Calculated properties

H-terminated Si(111) (one H per surface Si atom), etch step (*Si)GeI3 → *SiI + GeI2(g) (GeI2 leaving), supercell cross-section 1.15 nm² by r²SCAN+rVV10 (remark: its k-points omit Γ, so the gap may be too wide) => slab HOMO energy vs. vacuum before the reaction step -5.56 eV, slab LUMO energy vs. vacuum before the reaction step -4.14 eV, vacuum-referenced energy of the slab's highest occupied state after reaction and desorption of any volatile product -5.22 eV
SiO2(101) (α-cristobalite, 4.9 single silanols/nm²), reaction O-AlMe2* + OH → O-AlMe(OH)* + Me (ligand's substitution by a radical; following O-H* + AlMe3 → O-AlMe2* + CH4; the grafted Al is bonded to one O and one OH of the surface), slab area 1.63 nm² per cell by r²SCAN+rVV10 => vacuum-referenced highest occupied level of the reacted slab once any volatile product has desorbed -7.32 eV, E_LUMO − E_vac of the slab after reaction, with any gaseous byproduct removed -1.45 eV, outward dipole of the supercell after the reaction and removal of any gaseous by-product, minus that of the pre-reaction surface 0.18 e Å